DFT results

## trigonal Mn2BiBr (manganese bismuth bromide) [P3m1, trigonal], in the unit cell of Mn2BiCl
GGA-PBE results
largest atomic spin magnetic moment: 3.887 μB

## cubic Mn6BiO8 (manganese bismuth oxide) [Fm-3m, cubic]
r²SCAN results
largest atomic spin magnetic moment: 4.260 μB

## monoclinic Sr3MnRhO6 (strontium manganese rhodium oxide) [C2/c, monoclinic]
PBE+U results
largest atomic spin magnetic moment: 4.010 μB

## rutile MnF2 [P42/mnm]
GGA-PBEsol results
largest atomic spin magnetic moment: 4.871 μB
experimental value: ordered moment 5 μB (rutile, for Mn)